Calculated properties

We ran DFT (r2SCAN) on V_O with added Se near the a-SiO₂/a-InGaZnO₄ interface (1.3 Å into the amorphous InGaZnO4 from interface 1) (remark: one site in one model; a lower structure may be missing; includes a wider rearrangement of the stack; an unsure charge correction; not checked against measurements) and found that its passivation reaction energy (negative if exothermic) exchanging atoms with trigonal Se (Fermi level at mid-gap of amorphous InGaZnO4) is 0.25 eV and its passivation reaction energy using H₂Se as the source and giving off H₂ (negative for exothermic), with E_F at mid-gap of amorphous InGaZnO₄ is 0.08 eV.